Computed values

Within PBEsol, CsPaSe3 (Pm-3m) is found to have a thermal pressure coefficient at 300 K (PBEsol) of 0.74 MPa/K.
ScSbTe (P4/nmm) was studied in PBEsol, where its thermal pressure coefficient at 300 K (PBEsol) equals 3.01 MPa/K.
Within PBEsol, calcite LuBO3 (R-3c) is found to have a thermal pressure coefficient at 300 K (PBEsol) of 1.57 MPa/K.
Within PBEsol, Y2ZrO5 (P21/m) is found to have a thermal pressure coefficient at 300 K (PBEsol) of 3.88 MPa/K.
CsWSbO6 (Ima2) was studied in PBEsol, where its thermal pressure coefficient at 300 K (PBEsol) equals 1.57 MPa/K.
Within PBEsol, BaZnPF (P4/nmm) is found to have a thermal pressure coefficient at 300 K (PBEsol) of 2.87 MPa/K.
Within PBEsol, PaPbSb (P4/nmm) is found to have a thermal pressure coefficient at 300 K (PBEsol) of 2.75 MPa/K.
Within PBEsol, Ti2Ni5Pt (Cmcm) is found to have a thermal pressure coefficient at 300 K (PBEsol) of 6.23 MPa/K.
Within PBEsol, Sc2Pt5In4 (P3m1) is found to have a thermal pressure coefficient at 300 K (PBEsol) of 5.69 MPa/K.
Th3NbInSn4 (Cmcm) was studied in PBEsol, where its thermal pressure coefficient at 300 K (PBEsol) equals 2.57 MPa/K.
CsTlHfO3 (Cmcm) was studied in PBEsol, where its thermal pressure coefficient at 300 K (PBEsol) equals 1.97 MPa/K.
Within PBEsol, CaAlSiN3 (Cc) is found to have a thermal pressure coefficient at 300 K (PBEsol) of 2.17 MPa/K.
Rb2Lu3AuO6 (R-3m) was studied in PBEsol, where its thermal pressure coefficient at 300 K (PBEsol) equals 3.11 MPa/K.
Within PBEsol, NaHoO2 (R-3m) is found to have a thermal pressure coefficient at 300 K (PBEsol) of 3.90 MPa/K.